With OFR2, we obtain for AlCo$_3$Nb$_2$ (P4/mmm, #123) a density of states within about 0.2 eV of the Fermi level of 0.863 states/eV per atom.